First-principles data

crystal, system, theory, remark, area-normalised count of contacts from film oxygen to electrode gold [per nm²], d_min(O_film–Au_electrode) [Å], mean contact distance d(O_film–Au_electrode) [Å], area-normalised count of contacts from film titanium to electrode gold [per nm²], d_min(Ti_film–Au_electrode) [Å], mean contact distance d(Ti_film–Au_electrode) [Å]
polar tetragonal (P4mm) BaTiO3(001) slab between the (001) faces of two short-circuited gold electrodes, "16 cation planes thick, ending in TiO2 below and BaO above, fcc Au strained to fit the film, abrupt single-domain model, polarized toward the top interface, at the interface that the polarization points away from", r2SCAN+rVV10, not checked against measurements, 12.7, 2.38, 2.39, 25.4, 3.21, 3.21